Compound & Space group & Method & Result & experiment \\
\hline
La₂S₃ & #206 & r2SCAN+rVV10 & ρ_calc 4.13 g/cc; E_hull (compound itself excluded from the hull) 73 meV/atom; atomisation energy per atom 6.00 eV per atom & La2S3 (phase not stated): density = 4.98 g/cm³ (X-ray), cohesive energy = 6.04 eV per atom (heats of formation) \\
Ba₄Zr₂₇InPb₄ & #123 & r²SCAN & ρ_calc 6.78 g/cc; E_hull (compound itself excluded from the hull) 71 meV/atom; atomisation energy per atom 5.02 eV per atom; density of states at the Fermi level 1.06 per eV per atom & - \\
Rh3Au2Al4 & I4/mmm & r²SCAN & ρ_calc 10.45 g/cc; E_hull (compound itself excluded from the hull) 28 meV/atom; atomisation energy per atom 5.03 eV per atom; density of states at the Fermi level 0.25 per eV per atom & - \\
Ta3B2C2 & P-6m2 & r²SCAN & ρ_calc 13.64 g/cc; E_hull (compound itself excluded from the hull) 57 meV/atom; atomisation energy per atom 8.02 eV per atom; density of states at the Fermi level 0.37 per eV per atom & - \\
Pt4InSb3 & P63/mmc & revTPSS & ρ_calc 12.74 g/cc; density of states at the Fermi level 0.45 per eV per atom & - \\
MgNb₁₂InSi₄C₆ & #174 & r²SCAN & ρ_calc 6.87 g/cc; atomisation energy per atom 6.61 eV per atom; density of states at the Fermi level 0.334 per eV per atom & - \\
GeV2O4 & Fd-3m & r²SCAN & ρ_calc 5.35 g/cc; E_hull (compound itself excluded from the hull) 155 meV/atom; atomisation energy per atom 5.65 eV per atom & - \\
Ba₁₃W₁₀O₃₉ & #166 & r²SCAN & ρ_calc 8.19 g/cc; E_hull (compound itself excluded from the hull) 44 meV/atom; atomisation energy per atom 6.31 eV per atom; density of states at the Fermi level 0.12 per eV per atom & - \\
Ca₉As₂S₆ & #62 & r²SCAN & ρ_calc 2.77 g/cc; E_hull (compound itself excluded from the hull) 36 meV/atom; atomisation energy per atom 4.59 eV per atom & - \\
Pt₂In₂Al & #164 & r²SCAN & ρ_calc 11.59 g/cc; E_hull (compound itself excluded from the hull) 73 meV/atom; atomisation energy per atom 4.69 eV per atom; density of states at the Fermi level 0.17 per eV per atom & - \\
delafossite CuAlO₂ & #166 & GGA-PBEsol & ρ_calc 5.13 g/cc & density = 5.06 g/cm³ (delafossite) \\
Mn₃As & #63 & r²SCAN & ρ_calc 6.51 g/cc; E_hull (compound itself excluded from the hull) -2 meV/atom; atomisation energy per atom 3.41 eV per atom; density of states at the Fermi level 0.57 per eV per atom & - \\
Li₂VF₆ & #2 & r2SCAN+rVV10 & ρ_calc 3.28 g/cc; E_hull (compound itself excluded from the hull) 41 meV/atom; atomisation energy per atom 4.70 eV per atom & - \\
Zn₃BeSe₄ & #215 & r2SCAN+rVV10 & ρ_calc 5.15 g/cc; E_hull (compound itself excluded from the hull) 16 meV/atom; atomisation energy per atom 3.31 eV per atom & - \\
beta-As2Te3 & R-3m & r2SCAN+D4 & ρ_calc 6.20 g/cc; E_hull (compound itself excluded from the hull) 19 meV/atom & As2Te3 (monoclinic, C2/m): density = 6 g/cm³ (single crystal, 293 K) \\
LaY₂Al₅O₁₂ & #142 & r²SCAN & ρ_calc 4.77 g/cc; E_hull (compound itself excluded from the hull) 33 meV/atom; atomisation energy per atom 6.74 eV per atom & - \\
Ac4TeS5 & Cc & r2SCAN+rVV10 & ρ_calc 6.76 g/cc; E_hull (compound itself excluded from the hull) 86 meV/atom; atomisation energy per atom 5.71 eV per atom & - \\
scheelite-type BaMoO₄ & - & r²SCAN & ρ_calc 4.91 g/cc; E_hull (compound itself excluded from the hull) -116 meV/atom; atomisation energy per atom 5.93 eV per atom & density = 4.975 g/cm³ (scheelite) \\
La₃SmNi₄ & #156 & r²SCAN & ρ_calc 6.52 g/cc; E_hull (compound itself excluded from the hull) 36 meV/atom; density of states at the Fermi level 1.07 per eV per atom & - \\
SrLa₃Sc₂Mg₂Ge₄H₃ & #129 & r²SCAN & ρ_calc 4.97 g/cc; E_hull (compound itself excluded from the hull) 34 meV/atom; atomisation energy per atom 3.95 eV per atom; density of states at the Fermi level 0.16 per eV per atom & - \\
ZrTaRu₂ & #225 & r²SCAN & ρ_calc 11.98 g/cc; E_hull (compound itself excluded from the hull) 57 meV/atom; atomisation energy per atom 7.08 eV per atom; density of states at the Fermi level 0.74 per eV per atom & - \\
Ni₂Pt₂Zn₃Ge & #123 & r²SCAN & ρ_calc 12.33 g/cc; E_hull (compound itself excluded from the hull) 65 meV/atom; atomisation energy per atom 4.01 eV per atom; density of states at the Fermi level 0.31 per eV per atom & - \\
CuSe & P63mc & r²SCAN & ρ_calc 5.90 g/cc; E_hull (compound itself excluded from the hull) 31 meV/atom; atomisation energy per atom 3.39 eV per atom; density of states at the Fermi level 0.73 per eV per atom & CuSe (P63/mmc): cohesive energy = 603 kJ/mol (heats of formation); CuSe (klockmannite, P63/mmc): density = 6.122 g/cm³ (298 K, X-ray density) \\
Ta2NiAl3 & R-3m & r²SCAN & ρ_calc 9.50 g/cc; E_hull (compound itself excluded from the hull) 11 meV/atom; atomisation energy per atom 5.74 eV per atom; density of states at the Fermi level 0.47 per eV per atom & - \\